Within HSE06 on r2SCAN+rVV10 geometries, layered hexagonal ZnO (flatness imposed) with an S content of 8.33% on the anion sublattice (stress-free, Zn48O44S4 cell) (remark: not checked against measurements) is found to have an energy difference from the wurtzite phase, E − E_wurtzite of 171.1 meV per formula unit.

A neutral S atom on Ge's site in clean Ge(001)-2×1 (1.28 nm² cell) was studied in rev-vdW-DF2//r2SCAN+rVV10 (remark: r2SCAN+rVV10 missed its lab check; may include the trapping of the dopant's carrier), where its ΔE(9→top), negative when favorable equals -2.45 eV, its E_seg, 9th → 2nd layer (negative if favorable) equals -1.08 eV, its segregation energy from the ninth to the third atomic layer (between the dimer rows), negative if favourable equals -0.31 eV and its E_seg, 9th → 6th layer (negative if favorable) equals -0.11 eV.

Within dielectric-dependent range-separated hybrid r2SCAN, Co_Pd point defect in a free-standing Cairo-pentagonal PdS2 monolayer (remark: a charge is only barely stable) is found to have a favored charge state with the Fermi energy at the gap centre of 0.00 e, an upper end of the range of stable charges of 1 e and a most negative thermodynamically stable charge of -1 e.

Within r2SCAN+rVV10 on rev-vdW-DF2 geometries, an ordered monolayer of the alkyne C20H38 (R-C≡CH → RCC* + ½ H2, R = octadecyl) on clean Rh(111) (5.36 molecules per nm², 1 per cell) (remark: not checked against measurements) is found to have an energy change per molecule on reaction of the gas with the uncoated surface (negative if energy is released) of -3.57 eV and a work function of the unfunctionalized surface of 5.25 eV.

An O atom (bonded to 2 Zn at 1.85 to 1.87 Å and 1 In at 2.01 Å; 3.8 Å from the defect's centre; at the interface) at an O vacancy with added F (charge +1; 0.8 Å into the amorphous InGaZnO4 from the interface) in a stack of a-HfO2-coated a-InGaZnO4 was studied in HSE06 ΔSCF (remark: atoms' shifts narrowly missed their lab check; one small model of the interface; includes a wider rearrangement of the stack; atoms move off their sites), where its core-level O 1s binding-energy shift (relative to the mean line inside the atom's own layer without the defect) equals -0.44 eV.

Within harmonic transition-state theory on r2SCAN+rVV10//rev-vdW-DF2, the reaction SiH3CH3* → CH3* + SiH3* on Ru/Si-terminated CsCl-type RuSi(110) precovered with 6.2 CO per nm² (0.97 nm² cell) (remark: the same calculation in rev-vdW-DF2 missed its lab check on clean surfaces' barriers; it may split as it lands; the surface itself rearranges) is found to have a log10 k_fwd (s⁻¹) at 200 °C of -3.9, a log10 k_fwd (s⁻¹) at 300 °C of -1.0 and a log10 k_fwd (s⁻¹) at 400 °C of 0.9.

the aqueous-phase ligand exchange between [RhCl3(H2O)3] and Cl⁻ yielding [RhCl4(H2O)2]⁻ + H2O was studied in ωB97M-V/SMD//B3LYP-D4 with 12 explicit outer waters (remark: this method missed its lab check; the method's mean absolute error on like measurements is 2.5 log units), where its lg K for complex formation at 25 °C equals -2.4 and its standard Gibbs free energy change for the reaction at 25 °C equals 13.6 kJ/mol.

Within DFT-r2SCAN, Be migration by the interstitial mechanism in WSi2 in I4/mmm (remark: not checked against measurements; may not be converged with the cell's size) is found to have a solution energy at the highest saddle point, relative to bulk Be of 5.47 eV.

a shorted capacitor of wurtzite Zn0.67Mg0.33O (0001) between Ta-ended TaC(111) electrodes (8 cation planes thick, ordered alloy with zigzag chains of the rarer cation, rock-salt TaC strained to fit the film, single domain) was studied in LDA on r2SCAN+rVV10 geometries (remark: the same calculation in HSE06 missed its lab check; an interface reacted; a band edge is near the Fermi level in r2SCAN+rVV10, so carriers may spill into the film), where its electron barrier Φe at the interface with negative bound polarization charge equals -0.23 eV, its electron injection barrier at the electrode to which the polarization points equals -0.45 eV, its hole Schottky barrier height with polarization pointing away from the interface equals 1.90 eV and its EF − EV at the interface that the polarisation points towards equals 2.12 eV.

Within DFT-HSE06, an H-occupied O vacancy in amorphous In-Sn oxide with In:Sn = 1:1 (remark: a learned potential made the glass; not checked against measurements) is found to have a standard deviation over sites of the lowest single-hop barrier, charge +1, from H on metal to a hydroxyl of 0.19 eV.

A loss peak (mostly the scissor of NH2 bonded to Si) in the infrared difference spectrum (after less before, reacting groups only, field normal to the surface, 20 cm-1 line width) of the step N-H* + N-Hf(NH2)3* → (N)2Hf(NH2)2* + NH3 (earlier: HfCl4 binds at N-H and loses Cl as HCl, then NH3 replaces the grafted group's Cl with NH2, releasing HCl (three times)) on β-Si3N4(0001) covered with NH2 (6.0 nm⁻²) and NH (6.0 nm⁻²) (1.5 nm² cell) was studied in r2SCAN+rVV10 (remark: not checked against measurements; the product may have lower forms), where its decrease in IR intensity per cell (single-line equivalent, matched by peak height) equals 83 km/mol.

An O atom (bonded to 1 Ga and 3 Zn; 3.00 Å from the defect) at an O vacancy holding one H (charge -1; as H on metal; the missing O was bonded to 2 Ga and 1 Zn; nearest metals Zn at 1.7 Å, Ga at 1.7 Å, Ga at 2.1 Å, Zn at 3.4 Å and Ga at 3.5 Å) in amorphous ternary oxide containing gallium and zinc in a mole ratio of 1 to 1 was studied in HSE06 on r2SCAN geometries (remark: such values missed their lab check; a learned potential made the glass; metals trap two of the electrons), where its nuclear quadrupole coupling constant C_Q of ¹⁷O equals 3.02 MHz.